Computed values

r²SCAN gives ZrNi4In (space group F-43m, No. 216) a formation enthalpy of -0.4 eV per atom.

r²SCAN gives Na2Ti2Si2O9 (space group Pbcn, No. 60) a formation enthalpy of -3.0 eV per atom.